DFT results

With rev-vdW-DF2, we obtain for Si$_2$Cl$_6$ adsorbed on the Ir(111)(2×2)-O surface with O in fcc hollows at 1/4 ML (coverage 0.98 per nm², intact) (remark: at best metastable, as a reacted form is lower in r2SCAN+rVV10) a shortest Cl-Ir bond length between adsorbate and surface of 2.79 Å.